formula & space group & case & method & calculated Eg [eV] \\
\hline
(0 1 0) Ba2CaUO6 surface & P21/c & 6.1 Å thick film & DFT (PBEsol) & 1.46 \\